Calculated properties

| formula | symmetry | theory | remark | result |
|---|---|---|---|---|
| LiYCu2P2 | P-3m1 | HSE06 + SOC | - | thermopower S (undoped, a direction, 300 K) 1 μV/K; thermopower S (undoped, a direction, 600 K) 2 μV/K; thermopower S (undoped, a direction, 900 K) 6 μV/K; intrinsic Seebeck coefficient along the c axis at 300 K -36 μV/K; intrinsic Seebeck coefficient along the c axis at 600 K -62 μV/K; intrinsic Seebeck coefficient along the c axis at 900 K -73 μV/K |
| molybdenum tetraphosphide | C2/c | r2SCAN + SOC | The undoped crystal's own electrons and holes change the coefficient by 10 μV/K or more up to 10²⁰ per cm³ at 300 K, up to 10²⁰ at 600 K and up to 10²⁰ at 900 K, and the second set's often at heavier doping and lower temperature too. Those values, of which some even have their sign reversed, hang on the overlap, and on giving electrons and holes the same relaxation time. r2SCAN can close a real gap. HSE06 gives these bands a gap of 0.03 eV | 300 K undoped thermopower along the axis of third-highest σ -47 μV/K; 600 K undoped thermopower along the axis of third-highest σ -75 μV/K; 900 K undoped thermopower along the axis of third-highest σ -90 μV/K |
| In2SeS2 | P-3m1 | r2SCAN + SOC | The undoped crystal's own electrons and holes change the coefficient by 10 μV/K or more up to 10¹⁸ per cm³ at 600 K and up to 10²⁰ at 900 K, and the second set's often at heavier doping and lower temperature too. Those values, of which some even have their sign reversed, hang on the gap, and on giving electrons and holes the same relaxation time. r2SCAN usually makes a gap too narrow. HSE06 gives these bands a gap of 1.02 eV | thermopower S (undoped, a direction, 600 K) -475 μV/K; thermopower S (undoped, a direction, 900 K) -324 μV/K; intrinsic Seebeck coefficient along the c axis at 600 K -18 μV/K; intrinsic Seebeck coefficient along the c axis at 900 K -20 μV/K |
| NaBa4Bi3O12 | Im-3m | r2SCAN + SOC | The undoped crystal's own electrons and holes change the coefficient by 10 μV/K or more up to 10¹⁸ per cm³ at 900 K, and the second set's often at heavier doping and lower temperature too. Those values hang on the gap, and on giving electrons and holes the same relaxation time. r2SCAN usually makes a gap too narrow. HSE06 gives these bands a gap of 2.13 eV | intrinsic S at 900 K -515 μV/K |
| KGaH2 | Cmcm | r2SCAN + SOC | - | intrinsic S at 900 K -202 μV/K |
| Ca3Te2Se | Immm | r2SCAN + SOC | - | intrinsic S at 900 K -237 μV/K |
| AlB2-type HfB2 | P6/mmm | HSE06 + SOC | - | intrinsic S at 300 K -10 μV/K; intrinsic S at 600 K -20 μV/K; intrinsic S at 900 K -29 μV/K |
| Zn2GeSiAs4 | I-4 | HSE06 + SOC | - | thermopower S (undoped, a direction, 900 K) -237 μV/K; intrinsic Seebeck coefficient along the c axis at 900 K -193 μV/K |
| KMgBi | P4/nmm | r2SCAN + SOC | The undoped crystal's own electrons and holes change the coefficient by 10 μV/K or more up to 10¹⁸ per cm³ at 600 K and up to 10¹⁹ at 900 K, and the second set's often at heavier doping and lower temperature too. Those values, of which some even have their sign reversed, hang on the gap, and on giving electrons and holes the same relaxation time. r2SCAN usually makes a gap too narrow. HSE06 gives these bands a gap of 0.46 eV | intrinsic S at 300 K -449 μV/K; intrinsic S at 600 K -241 μV/K; intrinsic S at 900 K -180 μV/K |
| Cu2CdGeTe4 | I-42m | HSE06 + SOC | - | intrinsic S at 300 K -216 μV/K; intrinsic S at 600 K -128 μV/K; intrinsic S at 900 K -82 μV/K |
| Ba2PdO3 | Immm | r2SCAN + SOC | The undoped crystal's own electrons and holes change the coefficient by 10 μV/K or more up to 10¹⁸ per cm³ at 300 K, up to 10²⁰ at 600 K and up to 10²⁰ at 900 K, and the second set's often at heavier doping and lower temperature too. Those values, of which some even have their sign reversed, hang on the gap, and on giving electrons and holes the same relaxation time. r2SCAN usually makes a gap too narrow. HSE06 gives these bands a gap of 1.70 eV | thermopower S (undoped, a direction, 300 K) 451 μV/K; thermopower S (undoped, a direction, 600 K) 267 μV/K; thermopower S (undoped, a direction, 900 K) 204 μV/K; thermoelectric power of the undoped crystal parallel to the b axis at 300 K -445 μV/K; thermoelectric power of the undoped crystal parallel to the b axis at 600 K -291 μV/K; thermoelectric power of the undoped crystal parallel to the b axis at 900 K -232 μV/K |
| Ba4BiAsO | I4mm | HSE06 + SOC | - | intrinsic S at 600 K -26 μV/K; intrinsic S at 900 K -36 μV/K |